{"formula": "SrZn2In3", "sg": "C2/m", "xc": "DFT (r2SCAN)", "Im ε_inter at ħω = 3 eV": 14, "Im ε_inter at ħω = 5 eV": 3.0}
{"formula": "Hf3Ti3CoTe2", "sg": "P-62m", "xc": "DFT (r2SCAN)", "avg. Bader vol. (Hf) [Å³]": 17.0, "avg. Bader vol. (Ti) [Å³]": 13.7, "avg. Bader vol. (Co) [Å³]": 20.4, "avg. Bader vol. (Te) [Å³]": 29.1}
{"formula": "KAg2Hg2F7", "sg": "Imm2", "xc": "r2SCAN+SOC", "valence-band spin splitting [meV]": 190, "SOC-induced conduction-band spin splitting [meV]": 0.00}
{"formula": "KNa2AgCl4", "sg": "Cmcm", "xc": "r2SCAN+rVV10", "modulus of the sodium nuclear quadrupole coupling e²Qq/h [MHz]": 1.39, "position of the highest-frequency peak in the sodium NQR spectrum [MHz]": 0.698, "EFG V_zz (Ag) [×10²¹ V/m²]": -2.24, "EFG asymmetry parameter η at the Ag site": 0.21}
{"formula": "La2MgPd4Al3", "sg": "P-4m2", "xc": "DFT (r2SCAN)", "remark": "metallic, and in good metals electrons carry most of the heat", "Pugh ratio (K/G)": 5.99, "longitudinal speed of sound [km/s]": 4.15, "shear wave velocity [km/s]": 1.53, "average speed of sound [km/s]": 1.74, "Debye temperature θ_D [K]": 190, "minimum lattice thermal conductivity [W m⁻¹ K⁻¹]": 0.54}
{"formula": "YSi4B18C", "sg": "C2/m", "xc": "r2SCAN shifted to the HSE06 gap", "calculated offset of the absorption onset above the band gap [eV]": 0.41, "direct absorption onset at α = 10 μm⁻¹ [eV]": 3.02, "coefficient of direct absorption for 589 nm light [per μm]": 0.00, "limiting efficiency of a 0.5-micrometre-thick solar cell based on the direct absorption spectrum [%]": 11.3}
{"formula": "K2HfTe3O12", "sg": "R-3m", "xc": "r2SCAN+SOC", "valence-band spin splitting [meV]": 0.00, "coefficient α of the SOC-induced valence-band spin splitting [eV Å]": 0.00, "SOC-induced conduction-band spin splitting [meV]": 0.00, "linear spin-splitting coefficient of the conduction band [eV Å]": 0.00}
{"formula": "Hf2TiNi2Pd2As4", "sg": "Pm", "xc": "DFT (r2SCAN)", "EFG V_zz (Ti) [×10²¹ V/m²]": -2.29, "EFG asymmetry parameter η at the Ti site": 0.48, "modulus of the titanium nuclear quadrupole coupling e²Qq/h [MHz]": 13.7, "position of the highest-frequency peak in the titanium NQR spectrum [MHz]": 2.86}
{"formula": "BaBe2AsP", "sg": "I4mm", "xc": "DFT (r2SCAN)", "energy above the convex hull [meV per atom]": 4, "E_coh [eV atom⁻¹]": 3.99, "ρ [g/cc]": 4.58}
{"formula": "MoCr5Rh6", "sg": "P2/m", "xc": "DFT (r2SCAN)", "formation energy per atom [eV atom⁻¹]": -0.14}
{"formula": "Na2CdPb", "sg": "F-43m", "xc": "DFT (r2SCAN)", "cadmium 4d density of states at the Fermi energy per eV per cadmium atom": 0.003, "lead 6s density of states at the Fermi energy per eV per lead atom": 0.019, "lead 6p density of states at the Fermi energy per eV per lead atom": 0.25}
{"formula": "PrAgAs2", "sg": "Pnma", "xc": "DFT (r2SCAN)", "⟨ε_2^inter⟩ (800–2500 nm)": 13}